DFT results

ordered CdSe0.5Te0.5 [I-42d, no. 122], (110) surface plane, 8.9 Å thick by TASK => IP 5.79 eV
Sb3AsS6, sheet by MS-B86bl (remark: doubtful) => conduction band minimum below the vacuum level 4.19 eV
NiMgSi [Pnma, no. 62] by PBEsol => enthalpy of formation -0.48 eV per atom
Ag3Y3Si2Ge [P31m, no. 157], As replacing Si, 1-in-6 replacement by PBEsol => energy of substitution -0.72 eV